Computed values

When WCrN2 (space group P-3m1) is calculated with PBE, the formation energy per atom is -0.34 eV/atom. We ran PBE+U on potassium hexafluoronickelate(III) (K3NiF6) (space group P-1) and found that its lattice parameter a is 6.056 Å, its lattice parameter b is 6.177 Å and its c lattice constant is 6.190 Å.